Relaxed structures from a DFT study of a Ge dangling bond (backed by three Ge) near the interface of GeO2 on Ge(110)

They can include metastable forms and reference structures, such as a clean host or a free molecule. Learned potentials proposed many of the starting structures, and made any amorphous part.

A periodic cell (Ge127H3O71, net moment 1 μB), relaxed in HSE06:
201
Lattice="11.3532 0 0 0 12.0419 0 -0.2367 0.3268 27.2834" pbc="T T T"
Ge 2.765 2.11 0.698
Ge 8.473 6.133 0.748
Ge 1.328 0.134 0.847
Ge 2.612 6.172 0.768
Ge 2.656 10.079 0.81
Ge 8.394 10.12 0.804
Ge 7.081 0.125 0.924
Ge 7.255 3.991 0.876
Ge 1.316 4.079 0.886
Ge 8.648 1.959 0.968
Ge 1.186 8.143 1.045
Ge 7.053 8.11 1.043
Ge 4.244 2.125 2.707
Ge 4.226 6.108 2.718
Ge 5.58 0.077 2.835
Ge 5.707 4.107 2.809
Ge 9.87 6.11 2.827
Ge 4.161 10.108 2.814
Ge 9.811 10.146 2.837
Ge -0.012 0.047 2.911
Ge -0.018 4.131 2.938
Ge 9.995 2.089 2.963
Ge 5.619 8.12 2.991
Ge 11.219 8.146 3.046
Ge 7.012 0.096 4.839
Ge 2.813 2.108 4.755
Ge 2.833 6.109 4.794
Ge 1.416 0.074 4.883
Ge 8.455 2.097 4.867
Ge 1.411 4.119 4.9
Ge 7.037 4.108 4.869
Ge 8.455 6.108 4.854
Ge 1.39 8.106 4.938
Ge 2.807 10.108 4.863
Ge 8.438 10.146 4.862
Ge 7.043 8.119 4.97
Ge 5.618 0.104 6.844
Ge 4.198 2.106 6.803
Ge 4.223 6.12 6.84
Ge 9.889 10.127 6.846
Ge -0.043 0.096 6.861
Ge 9.891 2.103 6.857
Ge -0.04 4.113 6.881
Ge 5.628 4.107 6.867
Ge 9.886 6.111 6.868
Ge -0.049 8.114 6.91
Ge 4.224 10.118 6.865
Ge 5.641 8.117 6.969
Ge 2.77 2.107 8.814
Ge 2.778 10.121 8.849
Ge 7.067 12.14 8.816
Ge 8.483 2.108 8.857
Ge 1.368 4.127 8.889
Ge 7.062 4.111 8.862
Ge 2.798 6.122 8.851
Ge 8.489 6.114 8.904
Ge 1.364 8.11 8.903
Ge 8.473 10.122 8.858
Ge 1.362 12.133 8.868
Ge 7.063 8.108 8.969
Ge 4.214 2.103 10.793
Ge 9.911 2.139 10.849
Ge 5.622 4.111 10.84
Ge 4.237 10.109 10.815
Ge 5.624 12.132 10.781
Ge -0.038 4.143 10.906
Ge 4.205 6.111 10.874
Ge -0.031 8.121 10.922
Ge 9.898 10.109 10.856
Ge -0.063 12.135 10.872
Ge 9.857 6.129 10.963
Ge 5.641 8.11 10.99
Ge 7.16 12.132 12.669
Ge 2.791 2.083 12.786
Ge 8.458 2.139 12.805
Ge 2.9 10.153 12.841
Ge 1.42 12.097 12.816
Ge 1.366 4.087 12.921
Ge 6.945 4.106 12.892
Ge 2.793 6.113 12.895
Ge 1.437 8.159 12.897
Ge 8.497 10.088 12.874
Ge 8.373 6.118 12.976
Ge 6.985 8.157 13.089
Ge 5.871 0.255 14.675
Ge 9.859 1.948 14.794
Ge 4.207 2.035 14.773
Ge 4.357 10.379 14.835
Ge -0.045 12.023 14.775
Ge 11.193 4.008 14.874
Ge 5.448 4.143 14.884
Ge 9.893 6.08 14.917
Ge -0.06 8.079 14.853
Ge 9.872 10.07 14.893
Ge 4.145 6.241 14.96
Ge 5.516 8.264 15.183
O 7.04 0.327 16.052
O 3.133 1.633 16.133
O 6.722 3.965 16.109
O 3.155 10.705 16.086
O 3.014 6.209 16.331
O 0.806 11.994 16.33
O 0.825 4.053 16.356
O 0.814 8.104 16.396
O 9.066 6.316 16.482
Ge 8.467 1.203 16.651
Ge 2.487 12.17 16.741
O 6.145 8.199 16.853
H 6.339 11.441 17.203
Ge 2.035 7.276 17.294
O 5.642 10.921 17.648
O 9.236 12.037 17.71
O 11.107 1.918 17.76
Ge 6.905 3.672 17.814
O 7.993 2.334 17.902
Ge 0.238 3.565 17.923
Ge 9.137 5.8 18.144
O 2.933 8.531 18.081
Ge 6.113 9.354 18.195
O 2.725 0.241 18.451
O 10.265 4.534 18.463
O 7.572 5.108 18.528
O 1.312 6.304 18.541
O 5.434 3.178 18.604
Ge 10.413 0.693 18.801
O 7.729 9.286 18.852
O 1.525 3.589 19.079
O 9.478 7.117 19.241
O 0.155 11.514 19.381
O 3.819 5.254 19.468
Ge 2.082 5.147 19.604
O 5.092 9.06 19.578
Ge 3.384 8.871 19.729
Ge 1.833 11.707 19.828
Ge 4.792 3.924 20.039
Ge 8.267 8.113 20.012
O 9.855 1.604 20.16
O 6.937 7.071 20.42
O 2.471 10.195 20.381
O 3.135 7.614 20.896
O 3.677 3.031 21.01
O 6.151 4.355 21.029
O 1.948 0.806 21.134
O 1.503 5.417 21.217
O 7.502 0.737 21.352
O 8.768 8.938 21.472
Ge 9.001 1.567 21.648
Ge 6.679 5.886 21.639
O 4.667 0.469 21.681
Ge 3.331 1.562 21.863
Ge 1.974 6.91 21.97
O 8.729 3.21 22.083
O 0.561 7.903 22.182
O 6.3 10.379 22.199
Ge 6.228 12.122 22.334
O 5.351 6.514 22.587
O 8.08 5.716 22.676
Ge 7.722 9.522 22.758
O 10.023 0.949 22.908
O 0.023 10.526 23.033
O 2.877 1.88 23.515
Ge 8.633 4.25 23.455
O 2.664 6.475 23.512
Ge 0.249 8.902 23.567
O 8.557 10.735 23.655
Ge 10.108 11.491 23.747
O 7.219 8.268 23.834
O 6.379 0.725 23.95
Ge 5.752 7.358 24.043
O 10.189 4.513 24.197
O 4.56 3.891 24.37
O 10.156 8.369 24.424
O 7.434 3.736 24.621
O 4.457 8.407 24.587
O 1.575 8.73 24.716
Ge 3.061 3.082 24.767
O 1.75 4.245 24.815
Ge 2.038 7.047 25.021
H 3.981 12.266 25.022
O 0.181 2.14 25.171
Ge 5.958 4.448 25.239
Ge 0.072 3.891 25.256
O 6.121 6.178 25.259
Ge 5.453 12.18 25.325
O 10.457 11.65 25.435
O 0.445 6.385 25.485
O 5.979 10.52 25.624
Ge 10.451 7.458 25.888
Ge 4.758 9.347 26.037
O 3.224 2.312 26.332
Ge 10.848 1.045 26.361
O 9.083 6.56 26.45
O 3.069 6.746 26.39
O 3.376 10.25 26.591
O 5.931 0.981 26.768
O 9.342 1.844 26.799
H 9.041 10.411 26.849
O 5.77 4.055 26.915
O -0.229 4.237 26.954
O 5.41 8.288 27.232
O 10.949 8.548 27.155

A periodic cell (Ge127H3O71, charge -1), relaxed in HSE06:
201
Lattice="11.3532 0 0 0 12.0419 0 -0.2367 0.3268 27.2834" pbc="T T T"
Ge 2.77 2.107 0.697
Ge 8.475 6.131 0.751
Ge 2.617 6.168 0.765
Ge 2.658 10.076 0.811
Ge 8.393 10.116 0.805
Ge 1.33 0.132 0.851
Ge 7.08 0.122 0.925
Ge 7.253 3.989 0.882
Ge 1.32 4.075 0.89
Ge 8.647 1.956 0.968
Ge 1.189 8.139 1.044
Ge 7.051 8.107 1.044
Ge 4.244 2.121 2.709
Ge 4.226 6.103 2.72
Ge 5.582 0.072 2.838
Ge 5.709 4.102 2.816
Ge 9.871 6.106 2.828
Ge 4.162 10.104 2.816
Ge 9.811 10.142 2.837
Ge -0.011 0.043 2.913
Ge -0.017 4.126 2.94
Ge 9.993 2.085 2.964
Ge 5.62 8.115 2.994
Ge 11.222 8.141 3.045
Ge 7.013 0.089 4.845
Ge 2.815 2.102 4.758
Ge 2.834 6.104 4.797
Ge 1.414 0.069 4.887
Ge 8.457 2.091 4.872
Ge 1.412 4.113 4.903
Ge 7.038 4.102 4.875
Ge 8.457 6.102 4.858
Ge 1.389 8.1 4.94
Ge 2.808 10.103 4.865
Ge 8.442 10.139 4.865
Ge 7.044 8.114 4.972
Ge 4.199 2.099 6.808
Ge 4.223 6.112 6.845
Ge -0.042 0.089 6.868
Ge 5.621 0.097 6.852
Ge 9.892 2.096 6.863
Ge -0.037 4.106 6.887
Ge 5.63 4.1 6.874
Ge 9.886 6.104 6.874
Ge -0.048 8.109 6.915
Ge 4.224 10.112 6.868
Ge 9.887 10.121 6.854
Ge 5.642 8.11 6.972
Ge 2.772 2.096 8.82
Ge 7.069 12.131 8.827
Ge 8.484 2.101 8.865
Ge 1.371 4.119 8.896
Ge 7.06 4.103 8.871
Ge 2.799 6.116 8.856
Ge 8.488 6.107 8.91
Ge 1.364 8.101 8.909
Ge 2.778 10.115 8.852
Ge 8.478 10.115 8.87
Ge 1.359 12.126 8.879
Ge 7.064 8.103 8.972
Ge 4.213 2.083 10.806
Ge 5.612 4.099 10.847
Ge 4.243 10.101 10.813
Ge 5.638 12.117 10.803
Ge 9.91 2.126 10.859
Ge -0.044 4.136 10.907
Ge 4.205 6.108 10.882
Ge -0.032 8.125 10.925
Ge 9.878 10.1 10.88
Ge -0.067 12.116 10.88
Ge 9.857 6.127 10.969
Ge 5.648 8.104 10.995
Ge 7.197 12.087 12.681
Ge 2.757 2.055 12.78
Ge 8.451 2.124 12.816
Ge 2.887 10.144 12.822
Ge 1.364 4.079 12.919
Ge 6.948 4.101 12.892
Ge 2.771 6.121 12.889
Ge 1.409 8.156 12.922
Ge 1.378 12.068 12.855
Ge 8.373 6.114 12.986
Ge 8.603 10.085 12.972
Ge 7.026 8.186 13.072
Ge 5.872 0.264 14.665
Ge 9.904 1.88 14.763
Ge 4.191 2.028 14.753
Ge 11.223 8.216 14.846
Ge 4.354 10.382 14.809
Ge -0.129 11.833 14.786
Ge 11.169 3.994 14.854
Ge 5.423 4.148 14.865
Ge 9.943 6.114 14.891
Ge 4.143 6.258 14.939
Ge 5.533 8.274 15.153
Ge 9.582 10.041 15.275
O 6.978 0.411 16.092
O 3.114 1.624 16.114
O 6.691 4.014 16.103
O 3.154 10.703 16.066
O 0.808 4.066 16.339
O 3.034 6.239 16.331
O 0.778 11.964 16.325
O 0.798 8.12 16.378
O 9.101 6.289 16.47
Ge 8.47 1.22 16.631
Ge 2.457 12.16 16.71
O 6.131 8.208 16.841
H 6.315 11.476 17.212
Ge 2.026 7.309 17.262
O 5.636 10.939 17.668
O 11.135 1.923 17.772
Ge 6.917 3.704 17.793
O 9.199 12.076 17.754
O 8.045 2.403 17.863
Ge 0.248 3.577 17.91
Ge 9.164 5.802 18.132
O 2.913 8.562 18.072
Ge 6.11 9.363 18.177
O 2.707 0.238 18.425
O 10.299 4.552 18.502
O 7.588 5.131 18.525
O 1.329 6.334 18.53
O 5.462 3.183 18.606
Ge 10.406 0.718 18.808
O 7.723 9.29 18.849
O 1.56 3.607 19.045
O 9.485 7.125 19.236
O 0.136 11.532 19.404
O 3.842 5.271 19.468
Ge 2.1 5.167 19.573
O 5.091 9.057 19.564
Ge 3.38 8.888 19.713
Ge 1.825 11.717 19.807
Ge 4.808 3.933 20.029
Ge 8.27 8.116 19.999
O 9.871 1.641 20.175
O 6.942 7.082 20.435
O 2.473 10.213 20.376
O 3.14 7.641 20.899
O 3.697 3.039 21.006
O 6.161 4.359 21.033
O 1.956 0.819 21.116
O 1.52 5.424 21.192
O 7.516 0.726 21.35
O 8.772 8.941 21.463
Ge 6.686 5.888 21.642
O 4.674 0.472 21.68
Ge 9.005 1.572 21.652
Ge 3.338 1.569 21.846
Ge 1.979 6.913 21.954
O 8.704 3.203 22.107
O 0.557 7.894 22.179
O 6.299 10.379 22.2
Ge 6.234 12.123 22.329
O 5.352 6.508 22.591
O 8.079 5.718 22.691
Ge 7.724 9.52 22.747
O 10.025 0.948 22.914
O 0.025 10.522 23.034
O 2.884 1.885 23.503
Ge 8.627 4.251 23.472
O 2.66 6.472 23.501
Ge 0.249 8.895 23.561
O 8.56 10.728 23.654
Ge 10.109 11.487 23.746
O 7.219 8.269 23.828
O 6.387 0.726 23.946
Ge 5.752 7.36 24.04
O 10.189 4.508 24.202
O 4.56 3.896 24.374
O 10.156 8.364 24.421
O 7.435 3.744 24.646
O 4.457 8.41 24.582
O 1.574 8.724 24.711
Ge 3.062 3.08 24.762
O 1.75 4.242 24.809
Ge 2.037 7.04 25.013
H 3.987 12.269 25.013
O 0.183 2.136 25.174
Ge 0.073 3.887 25.26
Ge 5.952 4.456 25.25
O 6.117 6.186 25.263
Ge 5.459 12.181 25.32
O 10.459 11.646 25.434
O 0.444 6.379 25.479
O 5.98 10.52 25.619
Ge 10.452 7.454 25.886
Ge 4.758 9.349 26.034
O 3.222 2.306 26.325
Ge 10.85 1.041 26.364
O 9.083 6.559 26.448
O 3.068 6.739 26.381
O 3.376 10.251 26.587
O 5.934 0.98 26.764
O 9.343 1.84 26.797
H 9.031 10.403 26.842
O 5.758 4.065 26.925
O -0.227 4.234 26.956
O 10.955 8.546 27.148
O 5.409 8.289 27.227

A periodic cell (Ge254H7O142, charge +1), relaxed in HSE06:
403
Lattice="11.3532 12.0419 0 -11.3532 12.0419 0 -0.2367 0.3268 27.2834" pbc="T T T"
Ge -2.879 6.132 0.748
Ge -8.586 14.152 0.701
Ge 2.766 14.151 0.701
Ge -2.882 18.174 0.748
Ge 2.614 6.172 0.769
Ge -8.697 10.079 0.806
Ge -2.957 10.117 0.805
Ge 2.654 10.08 0.809
Ge 8.396 10.118 0.803
Ge -10.024 12.177 0.845
Ge 1.327 12.176 0.849
Ge 2.613 18.214 0.771
Ge 1.319 4.08 0.885
Ge -4.268 12.165 0.924
Ge 7.085 12.167 0.925
Ge -4.099 16.034 0.878
Ge 7.257 16.034 0.872
Ge 1.319 16.121 0.887
Ge -4.299 8.109 1.045
Ge 1.187 8.143 1.046
Ge 7.053 8.111 1.044
Ge -2.707 14.002 0.972
Ge 8.648 14.002 0.971
Ge 1.188 20.186 1.045
Ge 4.227 6.107 2.718
Ge -7.104 14.166 2.706
Ge 4.247 14.165 2.706
Ge 4.227 18.149 2.719
Ge -1.481 6.109 2.826
Ge -7.193 10.107 2.812
Ge -1.541 10.143 2.838
Ge 4.159 10.106 2.813
Ge -5.772 12.114 2.834
Ge 5.58 12.114 2.832
Ge -5.644 16.149 2.81
Ge 5.708 16.148 2.805
Ge -1.482 18.151 2.826
Ge -1.539 22.186 2.837
Ge -0.012 0.047 2.907
Ge -0.015 4.131 2.937
Ge -0.014 12.089 2.911
Ge -0.017 16.173 2.939
Ge -1.355 2.09 2.964
Ge -5.734 8.118 2.992
Ge -0.132 8.144 3.047
Ge 5.619 8.118 2.992
Ge -1.357 14.132 2.965
Ge -0.133 20.187 3.046
Ge 2.836 6.11 4.795
Ge -4.339 12.135 4.838
Ge 7.012 12.138 4.834
Ge -8.536 14.149 4.752
Ge 2.815 14.147 4.752
Ge 2.835 18.15 4.795
Ge 1.416 4.12 4.898
Ge -2.897 6.105 4.852
Ge 1.391 8.105 4.939
Ge -8.546 10.107 4.862
Ge -2.912 10.141 4.864
Ge 2.806 10.106 4.861
Ge 8.437 10.143 4.859
Ge -9.937 12.118 4.877
Ge 1.414 12.116 4.881
Ge -2.897 14.135 4.868
Ge 8.456 14.136 4.864
Ge -4.313 16.148 4.869
Ge 7.038 16.149 4.865
Ge 1.414 16.161 4.9
Ge -2.897 18.147 4.853
Ge 1.392 20.148 4.936
Ge -4.309 8.118 4.969
Ge 7.044 8.118 4.97
Ge 4.226 6.117 6.839
Ge -1.464 10.123 6.848
Ge -5.73 12.141 6.845
Ge 5.617 12.142 6.837
Ge -7.149 14.145 6.799
Ge 4.198 14.146 6.801
Ge 4.226 18.159 6.839
Ge -1.459 22.167 6.841
Ge -1.461 2.104 6.854
Ge -0.037 4.111 6.877
Ge -1.468 6.109 6.866
Ge -0.048 8.109 6.91
Ge -7.125 10.117 6.861
Ge 4.223 10.116 6.862
Ge -11.395 12.137 6.855
Ge -0.041 12.132 6.862
Ge -1.46 14.14 6.857
Ge -5.722 16.146 6.866
Ge -0.039 16.149 6.88
Ge 5.629 16.144 6.864
Ge -1.466 18.149 6.866
Ge -0.049 20.151 6.905
Ge -5.71 8.113 6.969
Ge 5.641 8.115 6.967
Ge 2.802 6.12 8.847
Ge -8.569 10.118 8.847
Ge 2.779 10.117 8.846
Ge 8.464 10.122 8.844
Ge -4.282 12.136 8.82
Ge 7.065 12.145 8.809
Ge -8.576 14.149 8.809
Ge 2.769 14.142 8.811
Ge 2.8 18.155 8.848
Ge 1.374 4.127 8.882
Ge -2.865 6.112 8.902
Ge 1.365 8.106 8.902
Ge -2.875 10.118 8.862
Ge -9.982 12.132 8.855
Ge 1.36 12.129 8.87
Ge -2.866 14.145 8.858
Ge 8.482 14.152 8.852
Ge -4.288 16.147 8.86
Ge 1.369 16.164 8.886
Ge 7.058 16.155 8.861
Ge -2.864 18.151 8.9
Ge 1.372 20.148 8.89
Ge -4.29 8.108 8.969
Ge 7.063 8.104 8.969
Ge -1.437 2.146 10.839
Ge -7.111 10.109 10.813
Ge 4.233 10.109 10.816
Ge -5.721 12.128 10.789
Ge 5.617 12.129 10.767
Ge -7.132 14.142 10.788
Ge 4.205 14.144 10.796
Ge 5.618 16.146 10.842
Ge -5.723 16.15 10.839
Ge -1.429 22.151 10.822
Ge -0.032 4.145 10.897
Ge 4.209 6.104 10.871
Ge -0.027 8.116 10.92
Ge -1.458 10.102 10.859
Ge -11.408 12.145 10.859
Ge -0.061 12.126 10.874
Ge -1.442 14.171 10.852
Ge -0.035 16.17 10.905
Ge 4.202 18.154 10.874
Ge -0.029 20.147 10.905
Ge -1.495 6.127 10.958
Ge -5.711 8.104 10.993
Ge 5.638 8.107 10.985
Ge -1.494 18.155 10.96
Ge -4.192 12.127 12.686
Ge 7.142 12.161 12.663
Ge 2.896 10.149 12.839
Ge 8.435 10.081 12.81
Ge -9.908 12.103 12.789
Ge 1.408 12.091 12.832
Ge -8.547 14.143 12.787
Ge 2.792 14.109 12.796
Ge -2.888 14.172 12.815
Ge 8.467 14.186 12.796
Ge 1.369 4.092 12.913
Ge 2.803 6.11 12.889
Ge 1.447 8.145 12.891
Ge -2.857 10.078 12.861
Ge -8.428 10.157 12.857
Ge -4.412 16.13 12.9
Ge 1.364 16.116 12.925
Ge 6.941 16.147 12.895
Ge 2.793 18.137 12.902
Ge 1.454 20.211 12.864
Ge -2.973 6.109 12.974
Ge -2.983 18.148 12.97
Ge -4.363 8.145 13.09
Ge 6.964 8.124 13.101
Ge -1.223 22.105 14.525
Ge -5.477 12.299 14.695
Ge 5.869 12.282 14.682
Ge -1.525 1.996 14.818
Ge -0.036 8.071 14.837
Ge 4.349 10.37 14.833
Ge -0.046 12.011 14.792
Ge -11.357 12.13 14.783
Ge -1.501 13.973 14.815
Ge -7.147 14.072 14.785
Ge 4.204 14.067 14.789
Ge -0.143 4.027 14.879
Ge -1.459 6.088 14.918
Ge -1.456 10.043 14.853
Ge -6.976 10.37 14.864
Ge -0.152 16.019 14.888
Ge -5.906 16.181 14.898
Ge 5.452 16.171 14.894
Ge -1.492 18.068 14.932
Ge -0.021 20.02 14.861
Ge 4.136 6.232 14.966
Ge 4.144 18.274 14.968
Ge -5.827 8.242 15.189
Ge 5.502 8.255 15.201
O 7.087 12.308 16.02
H -2.347 10.034 16.096
O -8.211 10.683 16.084
O 3.154 10.694 16.088
O -4.327 12.4 16.085
O -8.243 13.655 16.123
O 3.118 13.657 16.134
O -4.624 16.021 16.116
O 6.733 15.974 16.109
O 2.993 6.211 16.322
O -10.546 11.964 16.338
O 0.797 11.968 16.35
O 3.006 18.25 16.331
O 0.849 4.036 16.352
O 0.805 8.113 16.4
O 0.826 16.098 16.369
O 0.831 20.154 16.397
O -2.297 6.328 16.474
O -2.273 18.384 16.498
Ge 8.462 13.231 16.665
Ge -2.892 13.261 16.684
Ge -8.859 12.148 16.754
Ge 2.48 12.152 16.754
O -5.223 8.146 16.865
O 6.147 8.197 16.861
H -5.014 11.417 17.209
H 6.358 11.416 17.195
Ge 2.023 7.277 17.298
Ge 2.044 19.315 17.312
O -5.726 10.863 17.587
O 5.647 10.917 17.642
O 9.267 12.019 17.686
O -2.134 12.056 17.749
O -0.237 1.909 17.75
O -0.247 13.96 17.764
Ge -4.452 15.735 17.825
Ge 6.897 15.699 17.822
Ge 0.244 3.558 17.918
O 7.953 14.332 17.922
O -3.354 14.408 17.923
Ge 0.234 15.607 17.936
Ge -2.222 5.797 18.133
O 2.933 8.521 18.085
O 2.933 20.575 18.094
Ge -5.244 9.318 18.193
Ge 6.109 9.352 18.207
Ge -2.216 17.853 18.162
O -1.108 4.511 18.415
O -3.783 5.096 18.519
O 1.295 6.296 18.536
O -8.614 12.266 18.459
O 2.728 12.265 18.46
O -1.098 16.576 18.46
O -3.79 17.177 18.53
O 1.305 18.342 18.547
O -5.928 15.237 18.601
O 5.416 15.225 18.6
O -3.623 9.27 18.837
Ge -0.939 12.746 18.824
Ge 10.428 12.724 18.797
O 7.728 9.286 18.855
O 1.513 3.589 19.091
O 1.517 15.631 19.094
O -1.873 7.105 19.236
O -1.87 19.171 19.253
O 0.152 11.518 19.392
O 0.171 23.548 19.377
O 3.806 5.259 19.464
O 3.81 17.299 19.471
Ge 2.07 5.15 19.611
O -6.257 9.055 19.585
O 5.085 9.066 19.585
Ge 2.075 17.188 19.619
Ge -7.965 8.867 19.745
Ge 3.376 8.866 19.736
Ge -9.509 11.703 19.842
Ge 1.831 11.703 19.841
Ge -3.082 8.105 20.009
Ge -6.569 15.978 20.042
Ge 4.784 15.969 20.043
Ge -3.084 20.164 20.026
O 9.849 13.633 20.144
O -1.48 13.67 20.179
O -4.414 7.063 20.409
O -8.872 10.193 20.399
O 2.46 10.186 20.39
O -4.414 19.123 20.431
O 3.13 7.604 20.895
O 3.133 19.645 20.9
O -7.681 15.082 21.011
O 3.668 15.079 21.014
O -5.204 16.409 21.022
O 6.151 16.396 21.022
O 1.949 12.849 21.141
O -9.398 12.854 21.137
O 1.489 5.421 21.221
O 1.493 17.461 21.228
O -3.841 12.778 21.35
O 7.501 12.785 21.352
O -2.586 8.939 21.462
O -2.584 20.995 21.479
Ge -4.673 5.884 21.636
Ge 9.004 13.609 21.643
Ge -4.675 17.934 21.647
O -6.676 12.524 21.673
O 4.67 12.52 21.678
Ge -2.35 13.619 21.661
Ge -8.016 13.611 21.867
Ge 3.33 13.608 21.869
Ge 1.967 6.911 21.977
Ge 1.97 18.951 21.982
O -2.606 3.214 22.069
O -2.638 15.258 22.094
O 0.56 7.911 22.185
O -5.053 10.383 22.191
O 6.299 10.386 22.202
O 0.562 19.95 22.187
Ge -5.119 12.126 22.331
Ge 6.228 12.129 22.336
O -6.001 6.515 22.582
O 5.348 6.518 22.593
O -3.269 5.716 22.665
Ge -3.632 9.524 22.75
O -3.275 17.763 22.684
Ge 7.719 9.53 22.767
O -1.33 13 22.921
O 10.03 12.99 22.898
O 0.025 10.533 23.038
O 0.023 22.57 23.035
Ge -2.713 4.25 23.446
O 2.662 6.476 23.515
O -8.471 13.924 23.519
O 2.876 13.923 23.521
Ge -2.721 16.298 23.467
O 2.665 18.518 23.52
Ge 0.251 8.909 23.572
O -2.796 10.737 23.646
Ge 0.25 20.948 23.573
O 8.556 10.743 23.663
Ge 10.109 11.495 23.747
O -4.132 8.267 23.823
O 7.217 8.271 23.836
Ge -1.247 11.494 23.751
O -4.969 12.768 23.948
Ge -5.598 7.357 24.039
Ge 5.75 7.362 24.049
O 6.379 12.774 23.952
O -1.162 4.518 24.196
O -1.161 16.557 24.201
O -1.196 8.375 24.427
O -6.792 15.936 24.373
O 4.561 15.934 24.368
O -1.197 20.414 24.429
O -6.893 8.406 24.586
O 4.455 8.412 24.59
O -3.916 15.786 24.635
O 7.435 15.774 24.604
O 1.576 8.734 24.721
O 1.577 20.776 24.721
O 1.752 4.247 24.818
Ge -8.29 15.127 24.771
Ge 3.063 15.126 24.772
O 1.751 16.288 24.821
Ge 2.037 7.051 25.025
H -7.367 12.268 25.022
H 3.983 12.271 25.026
Ge 2.038 19.094 25.029
O 0.179 2.142 25.168
O 0.183 14.18 25.176
Ge -5.398 16.495 25.246
Ge 5.963 16.488 25.231
Ge 0.072 3.894 25.255
O -5.226 6.177 25.253
Ge -5.894 12.179 25.324
Ge 5.455 12.183 25.327
Ge 0.073 15.931 25.26
O -5.235 18.226 25.266
O -0.906 11.65 25.441
O 10.456 11.655 25.435
O 0.445 6.387 25.488
O 0.447 18.43 25.492
O -5.369 10.519 25.623
O 5.981 10.523 25.626
Ge -0.903 7.46 25.89
Ge -0.903 19.502 25.892
Ge -6.591 9.347 26.036
Ge 4.757 9.353 26.039
O -8.128 14.354 26.335
O 3.227 14.356 26.337
Ge -0.504 1.05 26.36
O -2.272 6.564 26.45
O 3.07 6.75 26.393
Ge -0.507 13.087 26.364
O 3.072 18.795 26.396
O -2.272 18.604 26.451
O -7.971 10.253 26.592
O 3.378 10.259 26.593
O -5.415 13.021 26.768
O 5.936 13.024 26.77
O -2.008 13.893 26.805
O 9.345 13.891 26.804
H -2.308 10.41 26.851
H 9.047 10.413 26.85
O -5.589 16.1 26.922
O 5.778 16.093 26.907
O -0.227 4.235 26.955
O -0.228 16.278 26.958
O -5.941 8.287 27.231
O 5.406 8.294 27.236
O -0.406 8.547 27.16
O -0.407 20.59 27.161
